Simulation summary

HSE run on zinc-blende GaAs (F-43m), Sn on As's site, charge 0, spin 1/2, about C1 symmetry, nucleus: As with 4 Ga at 2.43 to 2.46 Å, 4.09 Å from the atom with the most spin (remark: probably depends on the cell's size; sensitive to the k-mesh; the isotropic part lacks core polarization; in a test radical the isotropic part was over 25% off the all-electron value) finished: arsenic-75 hyperfine tensor eigenvalue with the smallest absolute value = -6.28 MHz, ⁷⁵As hyperfine principal component A2 (ordered by magnitude) = -9.00 MHz, ⁷⁵As hyperfine principal component Azz (largest in magnitude) = 27.6 MHz
HSE run on GaN, B_Ga–As_N pair, charge +1, spin 1/2, about Cs symmetry, nucleus: As with 1 B at 2.22 Å and 3 Ga at 2.30 to 2.31 Å, part of the defect and with the most spin (remark: the isotropic part lacks core polarization; in a test radical the isotropic part was over 25% off the all-electron value) finished: arsenic-75 hyperfine tensor eigenvalue with the smallest absolute value = -42.8 MHz, ⁷⁵As hyperfine principal component A2 (ordered by magnitude) = -43.1 MHz, ⁷⁵As hyperfine principal component Azz (largest in magnitude) = 459 MHz